Simulation summary

With MACE-MPA-0 (machine-learned potential), we obtain for monoclinic LaLuTa2O8 (#3) a lowest zone-center optical phonon frequency (negative if imaginary) of 16.75 cm-1.